DFT results

compound	symmetry	system	theory	remark	shortest distance from Ge to its first shell of neighbours [Å]	longest distance from Ge to its first shell of neighbours [Å]
SnGe$_3$S$_4$	C2/m, monoclinic	-	DFT-r2SCAN	-	2.491	3.069
GeO2	Cc	-	DFT-PBE	-	1.756	1.774
TiVSiGe	Pm, monoclinic	-	DFT-PBEsol	-	2.543	2.952
Ti2GeSi3	C2	-	DFT-PBE	-	2.574	2.829
Ge$_2$Sb$_2$Te$_5$	Cm, monoclinic	-	DFT-PBEsol	-	2.741	3.213
PbGeO$_2$	Cm, monoclinic	-	rev-vdW-DF2	-	1.902	1.977
SnGeSi$_2$O$_8$	P2/m, monoclinic	-	DFT-PBE	-	1.905	1.947
Sn$_3$Ge$_4$Te$_7$	C2/m, monoclinic	-	DFT-r2SCAN	-	2.967	3.093
GeSi$_3$	P2$_1$/m, monoclinic	-	DFT-PBE	-	2.400	2.441
Ni$_4$GeSi$_3$	Pm, monoclinic	-	DFT-PBEsol	-	2.324	2.720
Si2GeO6	C2	+2.25% biaxial strain in the (001) plane, other dimensions held	DFT-PBEsol	doubtful	1.759	1.760
CaH$_2$GeO$_4$	I-42d, tetragonal	external pressure of 9 GPa	DFT-r2SCAN	doubtful: two programs disagree under PBEsol	1.744	1.744